Computed values

At the HISS level, an O vacancy near the interface of monoclinic HfO<sub>2</sub>(001) on amorphous SiO<sub>2</sub> (0.2 Å into the monoclinic HfO2 from interface 1, at a site bonded to 2 Hf + 1 Si) (remark: one site in one model; one charge is only metastable; the defect moves or rebonds away from this site; the same calculation in HSE06 missed its lab check) shows a (+2/+1) charge transition level above the VBM of monoclinic HfO<sub>2</sub> of 7.07 eV.